Calculated properties

| Crystal | Space group | Theory | Minimum hafnium–sulfur bond distance d_min [Å] | Minimum uranium–sulfur bond distance d_min [Å] |
|---|---|---|---|---|
| U2HfS6 | C2/m | r2SCAN+rVV10 | 2.53 | 2.68 |